First-principles data

| Formula | Symmetry | Functional | DOS near E_F (about ±0.4 eV) [states/eV per atom] |
|---|---|---|---|
| triclinic Ca4Cd | P-1 | GGA-PBEsol | 0.999 |